Simulation summary

VN (space group P-6m2), Fe migration by the vacancy mechanism, on N's site, paired with a vacancy of N, rich limits set by the pure elements or spontaneous vacancies, ignoring other compounds / RPBE on r2SCAN geometries (remark: the same calculation in r2SCAN missed its lab check; an upper bound; diffusion in real samples may be far faster) / activation energy for diffusion including vacancy formation in the vanadium-rich limit: 2.80 eV / activation energy for diffusion including vacancy formation in the nitrogen-rich limit: 4.74 eV
scandium trialuminide (Al3Sc) (space group Pm-3m), vacancy-assisted Hf migration, Hf_Al + V_Al start, lowest-energy pair with Hf on the Sc site, rich limits from the elemental phases or spontaneous vacancy formation, competing phases ignored / optB86b-vdW on r2SCAN geometries (remark: the same calculation in r2SCAN missed its lab check; an upper bound; diffusion in real samples may be far faster) / activation energy for diffusion including vacancy formation in the aluminum-rich limit: 2.42 eV / activation energy for diffusion including vacancy formation in the scandium-rich limit: 1.78 eV